Calculated properties

Crystal & Space group & Case & Method & Remark & Result \\
\hline
AgCuSe & Cmcm & at 5 GPa & DFT (PBEsol) & doubtful & longest distance from Cu to its first shell of neighbours 2.379 Å; change in volume -11.22 % \\
CuZn2As2O8 & P-1 & +2.25% biaxial strain in the (010) plane & DFT (PBEsol) & - & longest distance from Cu to its first shell of neighbours 1.991 Å; strain normal to the (010) plane -2.296 % \\
CoNiCu & Imm2 & +3% biaxial strain in the (100) plane & DFT (PBEsol) & - & longest distance from Cu to its first shell of neighbours 2.540 Å; strain normal to the (100) plane -1.779 % \\
RhCu$_{2}$Al$_{3}$ & Fmm2 & - & r2SCAN meta-GGA & - & longest distance from Cu to its first shell of neighbours 2.697 Å \\
CoAgCu & Imm2 & at 9 GPa & DFT (PBEsol) & - & longest distance from Cu to its first shell of neighbours 2.834 Å; change in volume -4.973 % \\
LiLa$_{4}$CuO$_{8}$ & Cmmm & +0.8% uniaxial strain along [100] & DFT-LDA & - & longest distance from Cu to its first shell of neighbours 1.797 Å; mean transverse strain -0.231 % \\
příbramite (CuSbSe2) & Pnma & - & r2SCAN meta-GGA & - & longest distance from Cu to its first shell of neighbours 2.418 Å \\
Ag$_{3}$Cu$_{3}$Sn$_{2}$ & Pmm2 & -0.75% biaxial strain in the (100) plane & DFT-LDA & - & longest distance from Cu to its first shell of neighbours 3.008 Å; strain normal to the (100) plane 0.888 % \\
CuInAl & Amm2 & +0.5% uniaxial strain along [100] & DFT (PBE) & - & longest distance from Cu to its first shell of neighbours 2.822 Å; mean transverse strain -0.176 % \\
PtAgCuAl & Pmmm & at 6 GPa & DFT (PBEsol) & - & longest distance from Cu to its first shell of neighbours 2.786 Å; change in volume -3.220 % \\
PdCuSn8 & C222 & -2.4% uniaxial strain along [100] & DFT (PBE) & - & longest distance from Cu to its first shell of neighbours 2.806 Å; mean transverse strain 1.016 % \\
Ni$_{3}$Cu$_{3}$Sn$_{2}$ & Pmm2 & -0.5% biaxial strain in the (001) plane & DFT (PBE) & - & longest distance from Cu to its first shell of neighbours 2.916 Å \\
Ni$_{2}$Ag$_{3}$Cu$_{2}$Ga & Pmmm & at 3 GPa & DFT (PBE) & - & longest distance from Cu to its first shell of neighbours 2.767 Å; change in volume -2.268 % \\
Ti$_{3}$WIrCu$_{5}$ & Amm2 & - & r2SCAN meta-GGA & - & longest distance from Cu to its first shell of neighbours 3.105 Å \\
Nb2CuAl & Pmmm & - & r2SCAN meta-GGA & - & longest distance from Cu to its first shell of neighbours 2.835 Å \\
Ag$_{2}$Cu$_{3}$Al$_{3}$ & C2/m & at 6 GPa & r2SCAN meta-GGA & - & longest distance from Cu to its first shell of neighbours 3.201 Å; change in volume -4.332 % \\
Co$_{3}$Cu$_{3}$Sn$_{2}$ & Pmm2 & -1.2% uniaxial strain along [100] & DFT (PBEsol) & - & longest distance from Cu to its first shell of neighbours 2.910 Å; mean transverse strain 0.400 % \\
Cu$_{2}$FeSn & Amm2 & - & DFT (PBE) & - & longest distance from Cu to its first shell of neighbours 2.979 Å \\
AgCuO & Cmme & - & DFT (PBE) & - & longest distance from Cu to its first shell of neighbours 1.829 Å \\
Ag$_{3}$Cu$_{2}$NiSn$_{2}$ & Amm2 & -1.5% biaxial strain in the (010) plane & DFT (PBEsol) & - & longest distance from Cu to its first shell of neighbours 3.158 Å; strain normal to the (010) plane 2.205 % \\
CuWO4 & P-1 & +1.5% biaxial strain in the (010) plane & DFT (PBE) & - & longest distance from Cu to its first shell of neighbours 2.028 Å; strain normal to the (010) plane -0.924 % \\
CuSn$_{3}$ & C2/m & at 6 GPa & DFT (PBEsol) & - & longest distance from Cu to its first shell of neighbours 2.634 Å; change in volume -7.488 % \\
Na$_{2}$Cu$_{2}$TeO$_{6}$ & C2/m & +1% uniaxial strain along [001] & DFT (PBEsol) & - & longest distance from Cu to its first shell of neighbours 1.980 Å; mean transverse strain -0.128 % \\
CuZr & Cmcm & +1.5% biaxial strain in the (100) plane & r2SCAN meta-GGA & - & longest distance from Cu to its first shell of neighbours 3.182 Å; strain normal to the (100) plane -1.677 % \\